{"compound": "the reaction Ir(C2H5)Cl2* + H* → IrCl2* + C2H6* on Ir(111)", "method": "RPBE//rev-vdW-DF2", "remark": "this method puts whole depositions too far uphill; a bond is so stretched that an adsorbate may be little more than its pieces", "ΔEr (each adsorbed species calculated separately) [eV]": -0.37}
{"compound": "zinc-blende SiGe", "space_group": "F-43m", "system": "C on Si's site, an ordered alloy, in its lowest form at each charge", "method": "DD-r2SCAN", "remark": "the same atoms are lower as another defect; not checked against measurements", "triply degenerate eigenvalue of the elastic dipole tensor (q = 0, > 0 for dilatation of the crystal) [eV]": -12.0}
{"compound": "the reaction MoO2F2(g) + 1/2 chd(g) → Mo(s) + 1/3 C6H6(g) + CO2(g) + 2 HF(g)", "system": "chd: 1,3-cyclohexadiene", "method": "ωB97M-V with measured sublimation enthalpies", "remark": "this method missed its lab check", "reaction enthalpy ΔH at T = 298 K [eV]": -0.45}
{"compound": "amorphous SiO2 with 4.1 OH per nm²", "system": "reaction Ru(tmm)(CO)3 → Ru(tmm)(CO)2* + CO (Ru(tmm)(CO)3 = tricarbonyl(trimethylenemethane)ruthenium) at a full inhibitor layer of CF3COOH (bound by CF3COOH + OH* → C2O2F3* + H2O; 3.4 per nm²), less one molecule per cell,, 1.45 nm² cell, gas at 10 Pa", "method": "transition-state theory on rev-vdW-DF2//r2SCAN+rVV10", "remark": "not checked against measurements; an unconfirmed saddle; one patch of a glass that a learned potential made; the slab has a lower form; with estimated vibrations", "log10 of the forward rate constant from the adsorbed state (s⁻¹) at 250 °C": -6.3}